{"formula": "a-Si:H with C_H = 10 at.% (simulation cell: H12Si108)", "case": "one Ar atom, site of lowest insertion energy in one supercell, nearest atom of the unperturbed glass 2.31 Å from its center, tightest contact Ar–H 2.47 Å", "xc": "r2SCAN+rVV10", "remark": "not checked against measurements; a learned potential made the glass", "E_sol (vs. free gas, < 0 if bound) [eV]": 0.08, "zero-point energy correction to the solution energy [eV]": 0.02}
{"formula": "tetragonal zirconium(IV) oxide", "case": "zirconium-site rhenium (Re_Zr)", "xc": "r²SCAN", "rhenium Bader net charge at a total defect charge of +3 [e]": 3.14, "rhenium Bader net charge at a total defect charge of +2 [e]": 2.86, "rhenium Bader net charge at a total defect charge of +1 [e]": 2.57, "rhenium Bader net charge at a total defect charge of 0 [e]": 2.21, "rhenium Bader net charge at a total defect charge of -1 [e]": 1.78}
{"formula": "an interstitial O2 molecule in amorphous In-Ga-Zn oxide (In:Ga:Zn = 2:1:3)", "case": "at a site beside a void where it rests at charge 0 as a triplet O2 molecule, with O bonded to no metal, and O bonded to Zn at 2.19 Å", "xc": "r²SCAN", "remark": "a learned potential made the glass; not checked against measurements, and a related check on crystals missed; one site in one model", "effective electron correlation energy (U) [eV]": 0.34}
{"formula": "tetragonal RuTa", "sg": "P4/mmm", "case": "at the r2SCAN equilibrium geometry", "xc": "r2SCAN+SOC", "remark": "the lattice has imaginary phonons at 295 K in one or more functionals", "resistivity–mean free path product for transport along a, constant-λ approximation [×10⁻¹⁶ Ω m²]": 7.09, "ρλ along the c axis at constant λ [×10⁻¹⁶ Ω m²]": 5.04, "resistivity-mean free path product ρλ in the constant-λ approximation (from the orientationally averaged conductivity) [×10⁻¹⁶ Ω m²]": 6.25}
{"formula": "Si(001)-(2×1) slab with the remaining surface sites passivated by hydrogen", "case": "band of the Ge-C stretch of CH3 bonded to Ge (mixed with the motion of the slab's own bonds; one mode per cell) at the reacting site after the step SiH3CH3(g) → SiH3* + CH3* (at the two atoms of one dimer (bare Ge and bare Ge)), computational cell 2.4 nm² in area", "xc": "rev-vdW-DF2", "remark": "the product may have lower forms", "mean length of the bonds involved in the stretch [Å]": 1.983}
{"formula": "amorphous-phase InGaZnO4", "case": "O atom (bonded to 1 In, 1 Ga and 2 Zn; 2.90 Å from the defect) at an O vacancy holding one H (charge -1; as H on metal; the missing O was bonded to 1 Ga and 2 Zn; nearest metals Ga at 1.7 Å, Zn at 1.9 Å, Zn at 2.1 Å, Ga at 3.2 Å and Ga at 3.6 Å)", "xc": "r²SCAN", "remark": "not checked against measurements; a learned potential made the glass; it may ionize in a larger cell; metals trap two of the electrons, and in HSE06 such forms are almost never as stable as charge +1; without the cell's charged background, about 0.2 eV higher per unit of positive charge; with the core hole its sign may differ", "initial-state contribution to the O 1s binding energy shift from the average over O atoms in the defect-free film [eV]": 0.00, "O 1s binding energy shift without final-state effects, relative to the same atom in the absence of the defect [eV]": -0.01}
{"formula": "(101)-oriented alpha-cristobalite SiO2 with 4.9 Q3 Si-OH surface sites per nm²", "case": "band of the antisymmetric C-H stretch of CH3 bonded to Ga (4 modes per cell) at the reacting site after the step O-H* + GaMe3 → O-GaMe2* + CH4, computational cell 1.6 nm² in area", "xc": "rev-vdW-DF2", "remark": "not checked against measurements; the product may have lower forms", "surface-normal component of the infrared intensity per cell [km/mol]": 9.3}
{"formula": "bcc Mo(110) / 7.1 O atoms per nm² / bcc W(110) junction", "case": "bottom-up, ≤ 0.3% lattice strain, aligned close-packed directions", "xc": "r²SCAN", "remark": "an idealized interface", "average Bader charge per O atom in the interlayer [e]": -1.21, "smallest distance between an oxygen atom and any molybdenum atom [Å]": 1.98, "smallest distance between an oxygen atom and any tungsten atom [Å]": 2.06}
{"formula": "CH2CNC* → CH2C* + CN* on Co(0001)", "xc": "rev-vdW-DF2", "dTS(N-C), breaking bond [Å]": 1.78, "magnitude of the imaginary frequency at the transition state in the rigid-slab approximation [1/cm]": 400, "transition-state net Bader charge of the adsorbate [e]": -1.02, "zero-point vibrational energy correction to the forward reaction barrier [eV]": -0.05}
{"formula": "H interstitial in 10:1:1 (In:Ga:Zn) amorphous In-Ga-Zn oxide", "case": "177-atom model no. 6, EF = E_CBM, chemical potential from ½H2", "xc": "HSE06", "remark": "a learned potential made the glass; not checked against measurements; includes a lasting rearrangement of the glass", "formation energy of a hydroxyl with two nearby trapped electrons at the most stable site in charge state -1 [eV]": 1.28}
{"formula": "gaseous NiI2", "case": "name: nickel diiodide", "xc": "ωB97M-V without VV10//ωB97X-D3(BJ)", "remark": "not checked against measurements", "average static electronic dipole polarizability [Å³]": 15.7}
{"formula": "elementary step CHCHCHCHC* + * → CCHCHCHC* + H* on Ru(0001)", "xc": "harmonic transition-state theory on rev-vdW-DF2", "remark": "this method missed its lab check on barriers", "log10 of the rate constant of the forward reaction in s⁻¹ at 200 °C": 12.3, "log10 of the rate constant of the forward reaction in s⁻¹ at 300 °C": 12.5, "log10 of the rate constant of the forward reaction in s⁻¹ at 400 °C": 12.6, "log10 kb (s⁻¹ per site, unit coverages) at 300 °C": 8.1}